DFT results

cubic copper vanadium telluride (space group P$\bar{4}$3m, no. 215) was studied in PBE, where its magnetic moment equals 0.00 μ_B/atom.

hexagonal La$_{2}$Co$_{2}$Te (space group P6$_{3}$/mmc, no. 194) was studied in r²SCAN (remark: the magnetic order is undecided), where its magnetic moment equals 0.45 μ_B/atom.

Within HSE06+D3, orthorhombic FrAlHBr$_{3}$ (space group Pnma, no. 62) is found to have a magnetic moment of 0.00 μ_B/atom.

tetragonal potassium trichloride (space group P4/nmm, no. 129) was studied in r²SCAN, where its magnetic moment equals 0.00 μ_B/atom.

Rb3Mo2HBr8 (space group Cm) was studied in r2SCAN+U+rVV10, where its magnetic moment equals 0.00 μ_B/atom.

Within r²SCAN, tetragonal UTaTe$_{8}$ (space group P4/mcc, no. 124) (remark: the magnetic order is undecided) is found to have a magnetic moment of 0.00 μ_B/atom.

Within r2SCAN+rVV10, monoclinic LiPH$_{3}$Cl (space group P2$_{1}$/m, no. 11) is found to have a magnetic moment of 0.00 μ_B/atom.

Within r2SCAN+rVV10, rhombohedral CaPb(CN$_{2}$)$_{2}$ (space group R$\bar{3}$m, no. 166) is found to have a magnetic moment of 0.00 μ_B/atom.

Na4P2S6 (space group C2/m) was studied in HSE06, where its magnetic moment equals 0.00 μ_B/atom.

Within PBE, trigonal NaGdAu$_{2}$Ge$_{2}$ (space group P$\bar{3}$m1, no. 164) is found to have a magnetic moment of 0.00 μ_B/atom.

Within r2SCAN+rVV10, (H3O)NaH3IO6 (space group R3) is found to have a magnetic moment of 0.00 μ_B/atom.

Within r²SCAN, rhombohedral ordered Hf$_{0.5}$Zr$_{0.5}$O$_{2}$ (space group R$\bar{3}$m, no. 166) is found to have a magnetic moment of 0.00 μ_B/atom.

hexagonal CsAs$_{4}$O$_{6}$Cl (space group P6/mmm, no. 191) was studied in r2SCAN+rVV10, where its magnetic moment equals 0.00 μ_B/atom.

Within PBE, L10 MnRh (space group P4/mmm) is found to have a magnetic moment of 0.00 μ_B/atom.

Within r2SCAN+rVV10, hexagonal TiFeAs (space group P$\bar{6}$2m, no. 189) is found to have a magnetic moment of 0.00 μ_B/atom.

cubic WBe$_{2}$ (space group Fd$\bar{3}$m, no. 227) was studied in PBE, where its magnetic moment equals 0.00 μ_B/atom.

Within r2SCAN+rVV10, rhombohedral Ba$_{3}$Ge$_{2}$O$_{4}$Te$_{3}$ (space group R3m, no. 160) is found to have a magnetic moment of 0.00 μ_B/atom.

Within r2SCAN+rVV10, orthorhombic HfOI (space group Pmmn, no. 59) is found to have a magnetic moment of 0.00 μ_B/atom.

Within r2SCAN+rVV10, monoclinic LiCuFe₂Se₄ (space group Pc, monoclinic) is found to have a magnetic moment of 0.00 μ_B/atom.

trigonal SrV$_{2}$F$_{6}$ (space group P$\bar{3}$1m, no. 162) was studied in r2SCAN+U, where its magnetic moment equals 0.00 μ_B/atom.

Within r²SCAN, orthorhombic La$_{3}$Sn$_{2}$Si (space group Pnma, no. 62) is found to have a magnetic moment of 0.00 μ_B/atom.

Within HSE06, tetragonal NaSb (space group I4$_{1}$/acd, no. 142) is found to have a magnetic moment of 0.00 μ_B/atom.

tetragonal HoCo₂B₂ (space group I4/mmm, tetragonal) was studied in PBE (remark: 4f moments left out), where its magnetic moment equals 0.00 μ_B/atom.

Within r2SCAN+rVV10, monoclinic Mn$_{7}$Sb$_{2}$S$_{10}$ (space group C2, no. 5) is found to have a magnetic moment of 0.00 μ_B/atom.